DFT results

Ag3AsS2Te2 (No. 5) / r2SCAN / electron effective mass 0.20 m_e
cuprous nitrate (No. 167) / r2SCAN / electron effective mass 1.38 m_e
AgCuSc2S4 (I-42m) / HISS / electron effective mass 1.16 m_e
AgAlSTe (No. 24) / r²SCAN-L / electron effective mass 0.21 m_e
RbMgBi (No. 129) / BLYP (remark: doubtful: the gap is so narrow that the bands may be inverted) / electron effective mass 0.05 m_e
BaLi4As2 (No. 166) / AM05 / electron effective mass 0.38 m_e
BeAl2TeSe3 (P1) / PBEsol / electron effective mass 0.34 m_e
GeSi4C5 (No. 119) / PBEsol (remark: doubtful) / electron effective mass 0.29 m_e
PbHg2MgTe3S (No. 1) / PBEsol / electron effective mass 0.44 m_e
KCoTe2 (No. 160) / r2SCAN / electron effective mass 0.35 m_e
K4InBr5 (I4/m) / GAM / electron effective mass 0.54 m_e
RbKZn2P2 (No. 164) / WC / electron effective mass 0.14 m_e
BeZnS2 (No. 26) / PBEsol (remark: doubtful) / electron effective mass 0.38 m_e
CsCa4As3 (No. 123) / SCAN+rVV10 / electron effective mass 0.47 m_e
Be8Se7O (No. 156) / HSE06 / electron effective mass 0.38 m_e
KRb3BrCl3F4 (No. 38) / LDA / electron effective mass 1.21 m_e